Calculated properties

We ran ωB97M-V//ωB97X-D3(BJ) on the gas-phase dissociation IrCp(CO)(NH3)⁺ → IrCp(NH3) + CO⁺ (remark: not checked against measurements) and found that its dissociation energy at 0 K is 10.90 eV.

When the gas-phase dissociation SnMe3(NH2)⁺ → SnMe2(NH2)⁺ + CH3 is calculated with ωB97M-V//ωB97X-D3(BJ) (remark: not checked against measurements), the dissociation energy at 0 K is 0.88 eV.

When the gas-phase dissociation SnMe2Br2⁻ → SnMe2Br + Br⁻ is calculated with ωB97M-V//ωB97X-D3(BJ) (remark: not checked against measurements), the dissociation energy at 0 K is 1.50 eV.

When the gas-phase dissociation ZnMe2(thf)⁺ → ZnMe2⁺ + THF (thf: tetrahydrofuran) is calculated with ωB97M-V//ωB97X-D3(BJ) (remark: not checked against measurements), the dissociation energy at 0 K is 1.61 eV.

We ran ωB97M-V//ωB97X-D3(BJ) on the gas-phase dissociation GeMeI2⁺ → GeI2 + CH3⁺ (remark: not checked against measurements) and found that its dissociation energy at 0 K is 3.93 eV.

We ran ωB97M-V//ωB97X-D3(BJ) on the gas-phase dissociation NC4H8⁻ → C4H7N (SMILES C1=NCCC1) + H⁻ (parent molecule: the neutral radical of the pyrrolidino ligand) (remark: not checked against measurements) and found that its dissociation energy at 0 K is 1.01 eV.

When the gas-phase dissociation HfCl3(OtBu)⁺ → HfCl2(OtBu) + Cl⁺ is calculated with ωB97M-V//ωB97X-D3(BJ) (remark: not checked against measurements), the dissociation energy at 0 K is 8.38 eV.

We ran ωB97M-V//ωB97X-D3(BJ) on gas-phase decomposition of the Nb(NH2)3⁻ anion to NH2⁻ and neutral Nb(NH2)2 (remark: not checked against measurements; a ground state's spin is unsure) and found that its dissociation energy at 0 K is 3.38 eV.

We ran ωB97M-V//ωB97X-D3(BJ) on the gas-phase dissociation Hf(SiH3)(OMe)3⁺ → Hf(OMe)3 + SiH3⁺ (remark: not checked against measurements) and found that its dissociation energy at 0 K is 2.96 eV.

We ran ωB97M-V//ωB97X-D3(BJ) on the gas-phase dissociation HfF(NMe2)2⁺ → Hf(NMe2)2 + F⁺ (remark: not checked against measurements) and found that its dissociation energy at 0 K is 18.12 eV.

When the gas-phase dissociation GaClBr2⁻ → GaClBr⁻ + Br is calculated with ωB97M-V//ωB97X-D3(BJ) (remark: not checked against measurements), the dissociation energy at 0 K is 2.29 eV.

When the gas-phase dissociation GaMeBr2⁻ → GaMeBr + Br⁻ is calculated with ωB97M-V//ωB97X-D3(BJ) (remark: not checked against measurements), the dissociation energy at 0 K is 1.73 eV.